Q: What does harmonic transition-state theory on rev-vdW-DF2 give for Ni(CO)4* → Ni(CO)3* + CO* on Ni-precovered, Si-terminated NiSi2(111) (15.6 Ni/nm²) (in-plane cell area 1.15 nm²) (remark: this method missed its lab check on clean surfaces' barriers; the saddle is mainly another motion than the bond's breaking)?
A: The log10 of the reverse rate coefficient in s⁻¹ per surface site at 300 °C, for unit coverages of the reacting species is -13.2 and the log10 of the reaction probability per incident gas molecule at 300 °C is 0.0.

Q: What does r2SCAN+rVV10 give for the band of the Si-N stretch of NH2 bonded to Si (mixed with the motion of the slab's own bonds; 7 modes per cell) at the reacting site before the step N-H* + MoCl5 → N-MoCl4* + HCl on β-Si3N4(0001) with 6.0 NH2 and 6.0 NH per nm² (1.5 nm² cell)?
A: The d_avg of the bonds involved in the stretching mode is 1.728 angstrom and the longitudinal interatomic force constant (Cartesian IFC) of the bond is 20.2 eV/Å².